First-principles data

With DFT-HSE06, we obtain for a Ta interstitial defect in cubic O3Sc2 (remark: a lower state may be missing; an unsure finite-size correction; this method missed its lab check on levels) a ZPL energy for electron capture by the +5 charge state of 2.98 eV, a reorganization energy for electron capture by the q = +5 defect of 1.07 eV, an avg. phonon energy (e⁻ capture at q = +5) of 66 meV, a lower-bound Huang-Rhys factor for capture of an electron by the defect with charge +5 of 16.1, a configuration-coordinate crossing-point barrier for electron capture by the +5 charge state of 0.86 eV and a photoluminescence peak energy for radiative recombination of a conduction-band electron with the defect in charge state +5 of 1.91 eV.
Calculations on Ni substituting for In in indium aluminum arsenide (InAl3As4) in #215 (ordered phase of the alloy) with r²SCAN with HSE06 band edges (remark: this method missed its lab check on levels) yield a ZPL energy for electron capture by the 0 charge state of 1.32 eV, a reorganization energy for electron capture by the q = 0 defect of 0.18 eV, an avg. phonon energy (e⁻ capture at q = 0) of 30 meV, a lower-bound Huang-Rhys factor for capture of an electron by the defect with charge 0 of 5.9, a configuration-coordinate crossing-point barrier for electron capture by the 0 charge state of 1.82 eV and a 300 K emission peak width (FWHM) for capture of a CBM electron by the 0 charge state of 0.24 eV.
Calculations on a Cl interstitial defect in zircon (O4SiZr) with DD-RSH-CAM (remark: a lower state may be missing; this method missed its lab check on levels) yield a ZPL energy for electron capture by the 0 charge state of 4.25 eV, a reorganization energy for electron capture by the q = 0 defect of 1.94 eV, an avg. phonon energy (e⁻ capture at q = 0) of 62 meV, a lower-bound Huang-Rhys factor for capture of an electron by the defect with charge 0 of 31.5, a configuration-coordinate crossing-point barrier for electron capture by the 0 charge state of 0.69 eV and a photoluminescence peak energy for radiative recombination of a conduction-band electron with the defect in charge state 0 of 2.31 eV.
With r²SCAN with HSE06 band edges, we obtain for Mn substituting for Zr in lead zirconium titanium oxide (Pb2ZrTiO6) in #160 (remark: this method missed its lab check on levels) a ZPL energy for hole capture by the -1 charge state of 1.97 eV, a dFC (hole capture, initial charge state -1) of 1.15 eV, an avg. phonon energy (h⁺ capture at q = -1) of 58 meV, a classical barrier ΔEb for non-radiative hole capture in the -1 charge state of 0.15 eV and an emission FWHM at 300 K for hole capture in charge state -1 of 0.68 eV.
Calculations on Rh substituting for Mg in magnesium zinc selenide (MgZn3Se4) in #215 (ordered phase of the alloy) with DD-RSH-CAM yield a ZPL energy for hole capture by the -1 charge state of 2.48 eV, a dFC (hole capture, initial charge state -1) of 0.39 eV, an avg. phonon energy (h⁺ capture at q = -1) of 19 meV, a lower-bound Huang-Rhys factor for capture of a hole by the defect with charge -1 of 20.5, a classical barrier ΔEb for non-radiative hole capture in the -1 charge state of 2.81 eV and a vertical emission energy for radiative hole capture by the -1 state of 2.09 eV.
Calculations on Re substituting for Hf in hafnium zirconium oxide (HfZrO4) in #65 with DD-RSH-CAM yield a ZPL energy for electron capture by the +1 charge state of 3.56 eV, a reorganization energy for electron capture by the q = +1 defect of 1.10 eV, an avg. phonon energy (e⁻ capture at q = +1) of 85 meV, a lower-bound Huang-Rhys factor for capture of an electron by the defect with charge +1 of 12.9, a configuration-coordinate crossing-point barrier for electron capture by the +1 charge state of 1.37 eV and a photoluminescence peak energy for radiative recombination of a conduction-band electron with the defect in charge state +1 of 2.46 eV.
With r²SCAN+rVV10 with HSE06 band edges, we obtain for Pd substituting for Mg in magnesium zinc selenide (MgZnSe2) in #115 (ordered phase of the alloy) a ZPL energy for hole capture by the -1 charge state of 1.73 eV, a dFC (hole capture, initial charge state -1) of 0.26 eV, an avg. phonon energy (h⁺ capture at q = -1) of 24 meV, a lower-bound Huang-Rhys factor for capture of a hole by the defect with charge -1 of 10.9, a classical barrier ΔEb for non-radiative hole capture in the -1 charge state of 2.04 eV and an emission FWHM at 300 K for hole capture in charge state -1 of 0.29 eV.
With DD-RSH-CAM, we obtain for Ba on Al's site in InAl3P4 in P-43m (an ordered alloy) (remark: this method missed its lab check on levels) a ZPL energy for electron capture by the 0 charge state of 1.50 eV, a reorganization energy for electron capture by the q = 0 defect of 0.28 eV, an avg. phonon energy (e⁻ capture at q = 0) of 26 meV, a configuration-coordinate crossing-point barrier for electron capture by the 0 charge state of 1.33 eV, a photoluminescence peak energy for radiative recombination of a conduction-band electron with the defect in charge state 0 of 1.22 eV and a 300 K emission peak width (FWHM) for capture of a CBM electron by the 0 charge state of 0.29 eV.